DFT results

Crystal	Space group	System	Theory	Result
zinc silicate-II	-	(001) biaxial strain, ε = -3%	SevenNet-0 (machine-learned potential)	energy relative to the unstrained cell 7.868 meV/atom; mean in-plane stress, positive in tension -3.365 GPa
β-indium monoselenide	P63/mmc	(0001) biaxial strain, ε = +1.6%	LDA	energy relative to the unstrained cell 3.570 meV/atom; mean in-plane stress, positive in tension 1.183 GPa
BaTiO3	Amm2	+2% biaxial strain in the (010) plane	PBEsol	energy relative to the unstrained cell 9.285 meV/atom; mean in-plane stress, positive in tension 5.786 GPa
ordered Sn0.125Si0.875C	Pm	shear strain of +4.5% between the [010] and [001] directions	PET-MAD-S 1.6 (machine-learned potential)	energy relative to the unstrained cell 9.298 meV/atom; shear stress 6.075 GPa
Nb2CN	P-3m1	(0001) biaxial strain, ε = +2%	PET-OMat-S (machine-learned potential)	energy relative to the unstrained cell 15.15 meV/atom; mean in-plane stress, positive in tension 10.38 GPa
MgSO	R3m	+1.6% (0001) biaxial strain, out-of-plane dimension fixed	optB86b-vdW	energy relative to the unstrained cell 3.500 meV/atom; mean in-plane stress, positive in tension 2.533 GPa
Ba2ZrTiO6	P4/mmm	uniaxial strain ε = -1% along [110]	PBEsol	energy relative to the unstrained cell 1.261 meV/atom; uniaxial stress, positive in tension -2.894 GPa
MgCdHg3ZnTe6	P1	uniaxial strain ε = +3.6% along [010]	LDA	energy relative to the unstrained cell 5.588 meV/atom; uniaxial stress, positive in tension 1.595 GPa
Li4CuAsF3	P6/mmm	uniaxial strain ε = +1.5% along [0001]	PET-OMat-S (machine-learned potential)	energy relative to the unstrained cell 0.764 meV/atom; uniaxial stress, positive in tension 1.217 GPa
rock-salt lead selenide	Fm-3m	uniaxial strain ε = -1% along [111]	LDA	energy relative to the unstrained cell 0.296 meV/atom; uniaxial stress, positive in tension -0.426 GPa
BaAg2TiSe4	I222	(010) biaxial strain, ε = -1%	PBE	energy relative to the unstrained cell 0.769 meV/atom; mean in-plane stress, positive in tension -0.445 GPa
Ti4In2CN	P-3m1	-3% uniaxial strain along [11-20]	MACE-MPA-0 (machine-learned potential)	energy relative to the unstrained cell 9.676 meV/atom; uniaxial stress, positive in tension -7.040 GPa